First-principles data

HSE06 hybrid DFT run on FeAl3Si2 (Pbcn), Ga substituting for Al (10-fold site), 1 in 12 finished: density of states within about 0.4 eV of the Fermi level = 0.214 states/eV per atom
r2SCAN meta-GGA run on Sc2Sn3Bi (No. 141), neutral Bi on the Sc site, cell size N_atoms = 24 finished: density of states within about 0.4 eV of the Fermi level = 0.471 states/eV per atom
HSE06 hybrid DFT run on La3Y2ScTe6 (No. 12), neutral missing Y atom, cell size N_atoms = 36 finished: density of states within about 0.4 eV of the Fermi level = 0.502 states/eV per atom
HSE06 hybrid DFT run on Ca2Pt3AgGe4 (P-4m2) finished: density of states within about 0.4 eV of the Fermi level = 0.351 states/eV per atom
DFT-LDA run on Co7Pd2Ni5 (No. 156), Al incorporated on the Co sublattice (site 6 of 7), 14.3% Al substitution finished: density of states within about 0.4 eV of the Fermi level = 1.394 states/eV per atom, spin polarisation near the Fermi level = -47.15 %, net spin moment of the cell = 11.67 μB, largest spin moment on one atom = 1.604 μB
DFT (PBEsol) run on Pd6Cu2Ge (No. 189), neutral missing Pd atom (12-fold site), cell size N_atoms = 27 finished: density of states within about 0.4 eV of the Fermi level = 0.679 states/eV per atom
r2SCAN+rVV10+SOC run on Pt9AlSn2 (No. 123), neutral missing Pt atom (site 3 of 4), cell size N_atoms = 24 finished: density of states within about 0.4 eV of the Fermi level = 0.416 states/eV per atom
HSE06 hybrid DFT run on Au5Ag3In6Sn2 (No. 25), neutral In on the Ag site (site 3 of 3), cell size N_atoms = 32 finished: density of states within about 0.4 eV of the Fermi level = 0.268 states/eV per atom
r2SCAN meta-GGA run on CoNiCuSi (No. 216), Mn incorporated on the Co sublattice, 1 in every 8 substituted finished: density of states within about 0.4 eV of the Fermi level = 0.460 states/eV per atom, spin polarisation near the Fermi level = -15.58 %
DFT (PBEsol) run on VNi (No. 129), Au incorporated on the Ni sublattice, 1 in every 16 substituted finished: density of states within about 0.4 eV of the Fermi level = 0.972 states/eV per atom
DFT (PBEsol) run on Zr2NiAl8 (No. 123) finished: density of states within about 0.4 eV of the Fermi level = 0.381 states/eV per atom
DFT-LDA run on SrRu2Ge2 (I4/mmm) finished: density of states within about 0.4 eV of the Fermi level = 0.502 states/eV per atom